Task: estimate the GGA-PBEsol result for the neutral P(i) defect in InNaP (No. 12) (relative to the pure elements, supercell of 36 atoms) (remark: doubtful).
Answer: defect formation energy 0.95 eV

Q: What does r²SCAN give for an Au2Nb(10-10) slab (No. 191) (8.0 Å thick film)?
A: The mean distance to the nearest neighbour is 2.727 Å, the distance between the film's outermost nuclei is 6.839 Å and the shortest distance between two atoms is 2.713 Å.